Simulation summary

Q: What does DFT-r2SCAN give for Zn on Ta's site in amorphous Ta50C25N25 (mean over sites) (remark: a learned potential made the glass)?
A: The q_Bader(Zn) is 0.54 e, the volume of the Bader basin of Zn is 11.8 Å3, the Zn magnetic moment is 0 μB and the minimum interatomic distance to Zn is 2.06 Å.

Task: estimate the DFT-r2SCAN result for Zn on Ir's site in amorphous Ir45Ta55 (mean over sites) (remark: a learned potential made the glass).
Answer: q_Bader(Zn) 0.00 e, volume of the Bader basin of Zn 12.6 Å3, Zn magnetic moment 0 μB and minimum interatomic distance to Zn 2.55 Å